CuPdAu10 (space group C2/m) by EAM (force field) => energy of mixing ΔE_mix (reference states: PdAu5 and CuAu5, both in space group Cmmm) 0.527 meV/atom